Formula  Symmetry  Method  Bulk modulus [GPa]
BiSbO₂S  P2₁/m  r²SCAN+D4  27
Ti₃Ru₆AlSi₂ (titanium ruthenium aluminum silicide)  Immm  DFT (r2SCAN)  250